{"formula": "LiCaMg3N3", "sg": "R3m", "xc": "HSE06", "theoretical E_gap [eV]": 3.28}
{"formula": "Ge2ON2", "sg": "Cmc21", "xc": "r2SCAN+rVV10", "ΔH_f [eV/atom]": -0.70}